Simulation summary

Q: What does ωB97M-V//ωB97X-D3(BJ) give for gaseous MoO2(NH2) (name: amidodioxomolybdenum)?
A: The proportion of Mo 4d character in the extra electron's orbital in the optimised anion structure is 62 %, the proportion of Mo 5s character in the extra electron's orbital in the optimised anion structure is 26 %, the proportion of O 2p character in the extra electron's orbital in the optimised anion structure is 9 % and the r.m.s. radius of the attached electron's orbital in the geometry-optimised anion is 1.6 Å.

Q: What does ωB97M-V//ωB97X-D3(BJ) give for gaseous MoCl3(OMe) (name: trichloro(methoxo)molybdenum)?
A: The proportion of Mo 4d character in the extra electron's orbital in the optimised anion structure is 68 %, the proportion of Cl 3p character in the extra electron's orbital in the optimised anion structure is 22 %, the proportion of O 2p character in the extra electron's orbital in the optimised anion structure is 4 %, the added-electron orbital character not attributable to occupied free-atom shells (geometry-optimized anion) is 5 % and the r.m.s. radius of the attached electron's orbital in the geometry-optimised anion is 1.6 Å.

Task: estimate the ωB97M-V//ωB97X-D3(BJ) result for gaseous Mo(NtBu)Me2 (name: (tert-butylimido)dimethylmolybdenum) (remark: a ground state's spin is unsure).
Answer: proportion of Mo 4d character in the extra electron's orbital in the optimised anion structure 67 %, proportion of Mo 5s character in the extra electron's orbital in the optimised anion structure 29 % and r.m.s. radius of the attached electron's orbital in the geometry-optimised anion 1.8 Å

Task: estimate the ωB97M-V//ωB97X-D3(BJ) result for gaseous MoO2Br (name: bromodioxomolybdenum) (remark: a ground state's spin is unsure).
Answer: proportion of Mo 4d character in the extra electron's orbital in the optimised anion structure 64 %, proportion of O 2p character in the extra electron's orbital in the optimised anion structure 20 %, proportion of Br 4p character in the extra electron's orbital in the optimised anion structure 10 %, added-electron orbital character not attributable to occupied free-atom shells (geometry-optimized anion) 6 % and r.m.s. radius of the attached electron's orbital in the geometry-optimised anion 1.6 Å

Task: estimate the ωB97M-V//ωB97X-D3(BJ) result for gaseous MoI3 (name: molybdenum triiodide).
Answer: proportion of Mo 4d character in the extra electron's orbital in the optimised anion structure 58 %, proportion of I 5p character in the extra electron's orbital in the optimised anion structure 39 % and r.m.s. radius of the attached electron's orbital in the geometry-optimised anion 2.1 Å

Task: estimate the ωB97M-V//ωB97X-D3(BJ) result for gaseous MoCl5(NHMe2) (name: pentachloro(dimethylamine)molybdenum).
Answer: proportion of Mo 4d character in the extra electron's orbital in the optimised anion structure 66 %, proportion of Cl 3p character in the extra electron's orbital in the optimised anion structure 31 % and r.m.s. radius of the attached electron's orbital in the geometry-optimised anion 1.7 Å

Q: What does ωB97M-V//ωB97X-D3(BJ) give for gaseous MoH2F4 (name: tetrafluorodihydridomolybdenum)?
A: The proportion of Mo 4d character in the extra electron's orbital in the optimised anion structure is 75 %, the proportion of F 2p character in the extra electron's orbital in the optimised anion structure is 20 %, the added-electron orbital character not attributable to occupied free-atom shells (geometry-optimized anion) is 5 % and the r.m.s. radius of the attached electron's orbital in the geometry-optimised anion is 1.2 Å.

Task: estimate the ωB97M-V//ωB97X-D3(BJ) result for gaseous MoH4 (name: molybdenum tetrahydride).
Answer: proportion of Mo 4d character in the extra electron's orbital in the optimised anion structure 64 %, proportion of H 1s character in the extra electron's orbital in the optimised anion structure 30 %, added-electron orbital character not attributable to occupied free-atom shells (geometry-optimized anion) 6 % and r.m.s. radius of the attached electron's orbital in the geometry-optimised anion 1.7 Å